Calculated properties

PBE predicts that a neutral Ga vacancy in InGaPAs (space group R3m) (28-atom cell) has a mean outward shift of the defect site's first shell of neighbours of -0.207 Å and a largest shift of a host atom of 0.295 Å.
PBEsol gives a neutral Cd vacancy (site 4 of 6) in Cd3Se2Te (space group P3m1) (36-atom cell) a mean outward shift of the defect site's first shell of neighbours of -0.190 Å and a largest shift of a host atom of 0.408 Å.
PBE+D3(BJ) gives a neutral missing tungsten atom (v(W)) (site 2 of 2) in W2MoReS8 (space group Pmm2) (24-atom cell) a mean outward shift of the defect site's first shell of neighbours of -0.025 Å.
r2SCAN gives a neutral missing tantalum atom (v(Ta)) in TaMoN2 (space group P-3m1) (36-atom cell) a mean outward shift of the defect site's first shell of neighbours of 0.023 Å and a largest shift of a host atom of 0.125 Å.
PBE predicts that a neutral missing silicon atom (v(Si)) (site 1 of 2) in GeSi5N8 (space group I-4) (28-atom cell) has a mean outward shift of the defect site's first shell of neighbours of 0.124 Å and a largest shift of a host atom of 0.198 Å.
PBE gives a neutral missing germanium atom (v(Ge)) (site 5 of 6) in Ge6Si (space group C2/m) (42-atom cell) a mean outward shift of the defect site's first shell of neighbours of -0.323 Å and a largest shift of a host atom of 0.392 Å.
r2SCAN+D3(BJ) predicts that a neutral Se vacancy in 2H-TaSe2 (space group P63/mmc) (24-atom cell) has a mean outward shift of the defect site's first shell of neighbours of 0.240 Å and a largest shift of a host atom of 0.530 Å.
PBEsol predicts that a neutral missing oxygen atom (v(O)) (next to 2 Al, 1 Cu and 1 In) in Cu3In2AlO6 (space group C2/m) (36-atom cell) has a mean outward shift of the defect site's first shell of neighbours of -0.068 Å and a largest shift of a host atom of 0.682 Å.
r2SCAN gives a neutral missing hafnium atom (v(Hf)) (site 2 of 2) in Hf3CN2 (space group C2/m) (30-atom cell) a mean outward shift of the defect site's first shell of neighbours of 0.113 Å and a largest shift of a host atom of 0.138 Å.
PBE gives a neutral missing chlorine atom (v(Cl)) (site 2 of 3) in Rb3Mn2Cl7 (space group I4/mmm) (24-atom cell) a mean outward shift of the defect site's first shell of neighbours of 0.335 Å and a largest shift of a host atom of 0.335 Å.
PBE gives a neutral indium-on-gallium antisite (In(Ga)) (site 2 of 3) in In3Ga3Al2N8 (space group P3m1) (48-atom cell) a mean outward shift of the defect site's first shell of neighbours of 0.158 Å and a largest shift of a host atom of 0.167 Å.
PBE predicts that a neutral missing silicon atom (v(Si)) in titanium orthosilicate (space group Cmmm) (24-atom cell) has a mean outward shift of the defect site's first shell of neighbours of 0.239 Å and a largest shift of a host atom of 0.473 Å.
PBE gives a neutral W-on-Mo antisite in WMoGe2Si2 (space group Cm) (36-atom cell) a mean outward shift of the defect site's first shell of neighbours of 0.003 Å and a largest shift of a host atom of 0.006 Å.
PBE gives a neutral missing phosphorus atom (v(P)) (site 1 of 4) in In5P4Sb (space group Cm) (30-atom cell) a mean outward shift of the defect site's first shell of neighbours of -0.256 Å and a largest shift of a host atom of 0.376 Å.
PBE predicts that a neutral lead-on-niobium antisite (Pb(Nb)) in A15 Nb3Pb (32-atom cell) has a mean outward shift of the defect site's first shell of neighbours of 0.075 Å and a largest shift of a host atom of 0.134 Å.
PBE gives a neutral cobalt-on-silicon antisite (Co(Si)) in FeSi-type cobalt monosilicide (32-atom cell) (remark: doubtful: the result may have an error that comes from the set-up or the analysis) a mean outward shift of the defect site's first shell of neighbours of 0.002 Å.
LDA gives a neutral indium-on-copper antisite (In(Cu)) in ScCu2InO4 (space group P-3m1) (32-atom cell) a mean outward shift of the defect site's first shell of neighbours of 0.158 Å and a largest shift of a host atom of 0.248 Å.
r2SCAN gives a neutral missing titanium atom (v(Ti)) in TiIrSi2 (space group P21/m) (32-atom cell) a mean outward shift of the defect site's first shell of neighbours of -0.100 Å and a largest shift of a host atom of 0.482 Å.
PBE gives a neutral La-on-Y antisite in LaYNi2C4 (space group Pmm2) (32-atom cell) a mean outward shift of the defect site's first shell of neighbours of 0.075 Å and a largest shift of a host atom of 0.139 Å.
PBE+D3(BJ) gives a neutral sulfur-on-selenium antisite (S(Se)) in SbTaS2Se2 (space group P-6m2) (24-atom cell) a mean outward shift of the defect site's first shell of neighbours of -0.084 Å and a largest shift of a host atom of 0.087 Å.
PBEsol predicts that a neutral missing tin atom (v(Sn)) in Mg2SnSiAs4 (space group C2) (under -3% of biaxial strain in the (110) plane, 32-atom cell) has a mean outward shift of the defect site's first shell of neighbours of -0.558 Å and a largest shift of a host atom of 0.817 Å.
r2SCAN gives a neutral C vacancy in Hf2CN (space group R-3m) (28-atom cell) a mean outward shift of the defect site's first shell of neighbours of 0.085 Å and a largest shift of a host atom of 0.087 Å.
PBE predicts that a neutral missing selenium atom (v(Se)) in Zn2Hg2S3Se (space group Pmm2) (32-atom cell) has a mean outward shift of the defect site's first shell of neighbours of -0.165 Å and a largest shift of a host atom of 0.813 Å.
PBEsol predicts that a neutral missing silicon atom (v(Si)) in BaLaAl2Si2 (space group P6/mmm) (36-atom cell) has a mean outward shift of the defect site's first shell of neighbours of 0.123 Å and a largest shift of a host atom of 0.135 Å.
PBE gives a neutral missing gallium atom (v(Ga)) in CuPt-ordered InGaSb2 (space group R3m) (28-atom cell) a mean outward shift of the defect site's first shell of neighbours of -0.289 Å and a largest shift of a host atom of 0.707 Å.
PBEsol gives a neutral missing arsenic atom (v(As)) in SrAg4AsSb (space group R3m) (28-atom cell) a mean outward shift of the defect site's first shell of neighbours of -0.431 Å and a largest shift of a host atom of 2.008 Å.
PBEsol predicts that a neutral missing cadmium atom (v(Cd)) in sphalerite-type cadmium(II) telluride (32-atom cell) has a mean outward shift of the defect site's first shell of neighbours of -0.291 Å and a largest shift of a host atom of 0.291 Å.
r2SCAN predicts that a neutral missing tantalum atom (v(Ta)) in TaWN2 (space group Pmm2) (32-atom cell) has a mean outward shift of the defect site's first shell of neighbours of 0.072 Å and a largest shift of a host atom of 0.105 Å.
PBE+D3(BJ) predicts that a neutral S-on-Se antisite (site 1 of 4) in Hf3TiS4Se4 (space group P3m1) (48-atom cell) has a mean outward shift of the defect site's first shell of neighbours of -0.024 Å and a largest shift of a host atom of 0.026 Å.
r2SCAN gives a neutral missing arsenic atom (v(As)) (site 3 of 6) in InGaAs2 (space group P3m1) (48-atom cell) a mean outward shift of the defect site's first shell of neighbours of -0.166 Å and a largest shift of a host atom of 0.882 Å.
r2SCAN gives a neutral missing aluminum atom (v(Al)) (site 2 of 3) in InAl3O6 (space group R3) (40-atom cell) a mean outward shift of the defect site's first shell of neighbours of 0.205 Å and a largest shift of a host atom of 0.307 Å.
PBE+D3(BJ) predicts that a neutral Te-on-Se antisite (site 4 of 4) in In2TeSe (space group P1) (32-atom cell) has a mean outward shift of the defect site's first shell of neighbours of 0.090 Å and a largest shift of a host atom of 0.116 Å.